Task: estimate the B2GP-PLYP-D3(BJ)//ωB97X-D3(BJ) result for gaseous TiH3⁻ (triplet, anion of: titanium trihydride) (remark: the singlet is spin-contaminated, so the true gap is probably about twice this).
Answer: singlet–triplet electronic energy gap (E_S − E_T) 0.33 eV

Task: estimate the r²SCAN result for near-interfacial V_O in an amorphous HfO2/InGaZn4O7 bilayer, both layers amorphous (0.1 Å into the amorphous InGaZn4O7 from interface 2, at a site bonded to 2 Hf + 1 Zn) (remark: one site in one model; shallow levels aren't counted; a lower structure may be missing).
Answer: charge state stable throughout the band gap of amorphous InGaZn4O7 2 e

Q: What does r²SCAN give for a Ga atom (neighbours O at 1.77, 1.86 and 1.92 Å; H at 1.56 Å; nearest metal Ga at 2.94 Å; 1.56 Å from the defect) at an O vacancy holding two H (charge 0; as two H on metals; the missing O was bonded to 4 Ga; nearest metals Ga at 1.8 Å, Ga at 2.1 Å, Ga at 2.2 Å, Ga at 2.3 Å and Ga at 3.2 Å) in glassy Ga2O3 (remark: such values missed their lab check; a learned potential made the glass)?
A: The ⁷¹Ga C_Q is -24.9 MHz and the asymmetry η_Q of the quadrupole coupling tensor is 0.40.

Q: What does transition-state theory on r2SCAN+rVV10 give for the reaction O-H* + AlMe2(OiPr) → O-AlMe2* + iPrOH (AlMe2(OiPr) = isopropoxodimethylaluminium) on OH-terminated amorphous Al2O3 (7.2 OH nm⁻²) (1.11 nm² cell, gas at 10 Pa) (remark: this method missed its lab check on sticking probabilities; an unconfirmed saddle; includes a surface proton's move; one patch of a glass that a learned potential made; the slab has a lower form; with estimated vibrations)?
A: The log10 of the net turnover frequency in s⁻¹ at 150 °C, neglecting competing reactions is 4.4, the log10 of the net turnover frequency in s⁻¹ at 250 °C, neglecting competing reactions is 4.3, the log10 of the net turnover frequency in s⁻¹ at 350 °C, neglecting competing reactions is 4.3 and the log10 of the net turnover frequency in s⁻¹ at 450 °C, neglecting competing reactions is 4.3.

Task: estimate the r2SCAN-D4//ωB97X-D3(BJ) result for fragmentation of a free MnBr molecule into Mn⁺ + Br⁻ by inelastic electron scattering (remark: not checked against measurements).
Answer: minimum energy thermochemically required for the reaction at 0 K 7.16 eV

Task: estimate the PBEsol ΔSCF on r2SCAN+rVV10 geometries result for an N atom (bonded to 2 H and Si) of gaseous aminotrimethylsilane (SiMe3(NH2)) (isolated molecule).
Answer: N 1s BE (vs. E_vac, one-point calibration to experiment) 404.11 eV and ΔBE(N 1s) vs. gas-phase NH3 (reference N bonded to 3 H) -1.41 eV

Q: What does HSE06 give for Be on C's site in C (Fd-3m) (in its lowest form at each charge)?
A: The hydrostatic strain-induced shift in formation energy for charge state q = -2 at ΔV/V = -1.5%, with E_F at the valence band maximum is 178 meV, the hydrostatic strain-induced shift in formation energy for charge state q = -2 at ΔV/V = +1.5%, with E_F at the valence band maximum is -179 meV, the formation energy shift for q = -2 at E_F = E_V under -2% in-plane biaxial strain on (001), energetically preferred orientation is 117 meV, the formation energy shift for q = -2 at E_F = E_V under +2% in-plane biaxial strain on (001), energetically preferred orientation is -936 meV, the E_form(ε = -1%) − E_form(ε = 0), uniaxial σ ∥ [110], q = -2, E_F = E_V, lowest-energy orientation is -3 meV and the E_form(ε = +1%) − E_form(ε = 0), uniaxial σ ∥ [110], q = -2, E_F = E_V, lowest-energy orientation is -230 meV.

Q: What does r2SCAN-D4//ωB97X-D3(BJ) give for the gas-phase dissociation IrCp(N2) → IrCp + N2 (remark: not checked against measurements)?
A: The bond dissociation energy D_0 is 1.86 eV.

Task: estimate the harmonic transition-state theory on optB88-vdW//rev-vdW-DF2 result for Cl loss from SiCl3* to give SiCl2* and Cl* on the Si-terminated (10-11) facet of hexagonal-phase MoSi2 (remark: the same calculation in rev-vdW-DF2 missed its lab check on barriers; the saddle is mainly another motion than the bond's breaking).
Answer: lg(k_fwd/s⁻¹) at 200 °C 8.6, lg(k_fwd/s⁻¹) at 300 °C 9.3, lg(k_fwd/s⁻¹) at 400 °C 9.7 and log10(k_rev/s⁻¹) at 300 °C, per site at unit coverages 2.6

Q: What does PBEsol give for polar orthorhombic (Pca21) ZrO2 with Ce on 9.38% of the cation sites (stress-free, one quasi-random Zr29Ce3O64 cell) (remark: not checked against measurements)?
A: The VRH bulk modulus is 206 GPa and the G_VRH is 96 GPa.

Q: What does LDA give for Ce-substituted rutile TiO2 (4 Ce_Ti per 8-f.u. cell) (one quasi-random cell, stress-free, space group P1, the ideal rutile cell's axes a ≤ b, single domain at 0 K and fixed strain) (remark: the same calculation in r2SCAN+rVV10 missed its lab check; the rutile cell is partly reconstructed; the cell is polar, so this may be a frozen ferroelectric's response; undoped rutile TiO2 comes out much too soft)?
A: The smallest principal component of the static permittivity tensor is 24.6, the intermediate principal static relative permittivity is 36.6 and the static relative permittivity ε_r (maximum principal value) is 40.0.

Task: estimate the LDA result for the polar o-phase of ZrO2 (Pca2_1) with Ge substituting 6.25% of the cations and 3.12% of the O sites left vacant without charge compensation (stress-free, one quasi-random Zr30Ge2O62 cell, single domain, axis 1 the long one and 3 along the polarization as counted from fluorite) (remark: not checked against measurements).
Answer: elastic tensor component C44 77 GPa, elastic tensor component C55 78 GPa and elastic tensor component C66 102 GPa

Task: estimate the PBEsol result for w-GaN:La with La at 33.3% of cation sites (stress-free, one quasi-random Ga32La16N48 cell) (remark: the same calculation in r2SCAN+rVV10 missed its lab check).
Answer: ε_∞ perpendicular to c 7.60 and high-frequency dielectric constant parallel to the c axis 7.57

Q: What does ωB97M-V/SMD//B3LYP-D4 give for the breaking of the Sn-O bond by HCl(aq) in tin silicate modeled as the cluster Sn(OH)3-OSi(OH)3 (3 further explicit waters, etchant at 1 mol/L, its parts already together, a path on which the metal first binds the new group) (remark: this method missed its lab check; the metal has fewer neighbors than in many solids, so may react far more easily than its film; the metal may hold too few waters; ωB97M-V's barriers on metals are below measured ones; forms with a further bridge, which can be much lower, were left out)?
A: The gas-phase electronic component of the free-energy barrier at 25 °C is 29.0 kJ/mol, the ΔΔG‡_solv (continuum model, 25 °C) is 14.8 kJ/mol, the zero-point vibrational energy (ZPVE) contribution to the Gibbs energy of activation at 25 °C is 1.9 kJ/mol, the ΔH_therm contribution to ΔG‡(25 °C) is -4.8 kJ/mol and the contribution of the entropy of activation to ΔG‡ at 25 °C (−TΔS‡) is 10.7 kJ/mol.

Task: estimate the one-shot HSE06 on r2SCAN+rVV10 orbitals and geometries result for a freestanding (001) film of orthorhombic TiO2 (brookite, space group Pbca) with a thickness of 5 cation layers (indexed on a 9.2 × 5.4 × 5.1 Å cell, bare) (remark: not checked against measurements; these methods wrongly put other TiO2 phases below rutile).
Answer: energy relative to bulk rutile (P42/mnm) 251.5 meV per cation and E_rel of the parent bulk (ref. bulk rutile, P42/mnm) -42.7 meV per cation

Q: What does ωB97M-V/SMD//B3LYP-D4 give for Si nitride Si-N scission by HF (Si(NH2)3-NHSi(NH2)3 cluster, aqueous phase) (3 further explicit waters, etchant at 1 mol/L, an alternative to the lowest path found, associative path) (remark: this method missed its lab check; ωB97M-V's Si-N barriers are far below those from measured etch rates)?
A: The Gibbs free energy barrier at 25 °C (largest rise from the reactants or any preceding minimum) is 62.6 kJ/mol.

Q: What does rev-vdW-DF2//r2SCAN+rVV10 give for the reaction Hf(HCOO)4* + 4 H* (on O) → Hf vacancy holding 4 H + Hf(HCOO)4(g) at a top Hf atom (originally bonded to 5 O) on bare amorphous HfO2 (1.19 nm² cell) (remark: not checked against measurements; a state may be metastable; one patch of a glass that a learned potential made)?
A: The energy required for desorption of the etch product is 3.18 eV.

Task: estimate the r2SCAN-D4/SMD//B3LYP-D4 result for the aqueous cleavage of the Ge-O bond of Ge(OH)3-OSi(OH)3 (a cluster model of SiGe's oxide) by H2O2 (keeping its O-O bond) (3 further explicit waters, etchant at 1 mol/L, associative path) (remark: this method missed its lab check).
Answer: Gibbs free energy barrier at 25 °C (largest rise from the reactants or any preceding minimum) 42.0 kJ/mol and log10 of the pseudo-first-order Eyring rate constant per bond in s⁻¹ at 25 °C and 1 mol/L etchant 5.4

Q: What does r2SCAN on r2SCAN+rVV10 geometries give for reacted H2O2 (split into 2 × OH (on Ti)) on TiN(111) slab capped by a complete O plane in place of the next N plane, with one O–H bond per three capping O atoms (coverage 1.08 per nm²) (remark: an idealized termination; other products may be lower)?
A: The WF after adsorption is 3.43 eV.

Q: What does LAK + Landauer transport give for MnP-type PtSi(010) / 7.5 F atoms nm⁻² / MnP-type PtSi(010) (listed from the bottom up, close-packed rows parallel) (remark: the same calculation in r2SCAN missed its lab check on sharp joins of pure metals; an idealized interface)?
A: The Sharvin-corrected specific resistance is 4.29 fΩ m², the electron reflection coefficient R (mean) is 64.7 % and the G/A (Landauer) is 0.1505 ×10¹⁵ S/m².

Q: What does r²SCAN give for N located at the Σ5 (001) twist grain boundary of fcc Cu (most stable interstitial site, one solute atom per 0.64 nm²) (remark: this method missed its lab check)?
A: The segregation energy from interstitial solution in bulk copper (negative when the solute is bound) is -0.64 eV.

Task: estimate the r2SCAN with semicore states result for a Ga atom (bonded to 4 O at 1.80 to 1.87 Å) in In-Ga-Zn oxide (amorphous, 1:1:2 metal atomic ratio) (defect-free, quenched sample 2) (remark: such values missed their lab check; a learned potential made the glass; the sign means little, as η is near 1).
Answer: ⁷¹Ga C_Q 14.6 MHz

Task: estimate the binary-encounter-Bethe (BEB) theory on Hartree-Fock orbitals with an ωB97M-V threshold result for gaseous C2F5Cl (name: chloropentafluoroethane) (remark: not checked against measurements).
Answer: peak position of the electron-impact ionization cross section 111 eV

Q: What does r²SCAN give for As on the Si site at the coincidence interface between B20 CoSi(001) and O-terminated α-quartz SiO2(0001) (substituting for Si 1.3 Å from the interface plane, one solute atom per 1.54 nm², matched at 8:7 surface cells, rotated by 0°, SiO2 strained by 2.9% and 1.8%) (remark: not checked against measurements; an idealized interface, with no sites tried inside the SiO2; the partner has distorted; the host has moments that may be an artifact; the interface was relaxed in a higher electronic state)?
A: The bulk-to-segregation-site energy difference for the solute, substitutional in bulk CoSi as reference (negative = exothermic segregation) is -1.11 eV.

Q: What does r2SCAN+rVV10 give for antipolar orthorhombic (Pbca) ZrO2 with Gd on 12.5% of the cation sites, Ge on 6.25% of the cation sites and compensating vacancies on 3.12% of the O sites (stress-free, one quasi-random Zr26Gd4Ge2O62 cell)?
A: The average effective coordination number of O is 3.1 and the average bond distance of O to its bonded neighbors is 2.119 Å.

Task: estimate the r2SCAN+rVV10//rev-vdW-DF2 result for solid-phase Al(acac)3 (acac = acetylacetonate) (molecular crystal, space group P21/c, 4 formula units per primitive cell) (remark: the same calculation in rev-vdW-DF2 missed its lab check on differences between like compounds).
Answer: E_sub (no ZPE or thermal corrections) 147.7 kJ/mol and subl. enthalpy (298 K) 142.6 kJ/mol

Task: estimate the rev-vdW-DF2 result for O in place of one Si atom in the top plane of the Si-terminated MnP-type RhSi(011) surface (axes b < a < c, O relaxes off the site) (remark: this method missed its lab check on pure metals).
Answer: substitution energy of O for Si (O referenced to gas-phase H2O minus H2, Si to solid Si) 2.27 eV and segregation energy ΔE_seg referenced to a like site 4.2 Å beneath the surface (negative values favour this site) -1.60 eV

Q: What does r²SCAN give for the hop of a single Ni impurity into an adjacent Al vacancy in Al (Fm-3m, no. 225) (2.83 Å jump with fractional vector 0, 0.5, 0.5) (remark: not checked against measurements)?
A: The forward hop barrier is 0.93 eV.

Task: estimate the HISS + transition-state theory with r2SCAN prefactors result for interstitial H in amorphous In-Ga-Zn oxide (In:Ga:Zn = 2:1:2) (161-atom sample no. 6) (remark: a learned potential made the glass; the activation energy is too high, to judge by measurements).
Answer: E_a of defect diffusion in charge state +1, 100–400 °C 1.48 eV and log10 of the pre-exponential factor of the diffusion coefficient in cm²/s, q = +1, from 100 to 400 °C -1.6

Q: What does r2SCAN+rVV10 give for a full inhibitor layer of butanal (bound by butanal → C4H7O* + H*) on clean C54-TiSi2(001) (1.57 nm² cell, 3.8 molecules per nm²) (remark: this method missed its lab check on layers' densities and losses; the slab has a lower form)?
A: The mean reaction energy per molecule is -1.68 eV and the ΔE for re-adding the most weakly bound molecule to the layer is -1.10 eV.

Task: estimate the scalar-relativistic r2SCAN result for a pair of neutral H and N atoms in vacuum (lowest electronic state found, positive if the N end is positive).
Answer: dipole moment at a separation of 0.05 Å -0.07 D, dipole moment at a separation of 0.07 Å -0.14 D, dipole moment at a separation of 0.1 Å -0.31 D, dipole moment at a separation of 0.125 Å -0.46 D, dipole moment at a separation of 0.15 Å -0.62 D and dipole moment at a separation of 0.2 Å -0.91 D

Q: What does r²SCAN give for the extrinsic-type stacking fault on the (111) plane of GaP (F-43m, no. 216)?
A: The dilatation normal to the fault plane is 0.031 Å and the electron potential energy discontinuity at the fault, positive if higher on the cation-face side is -0.010 eV.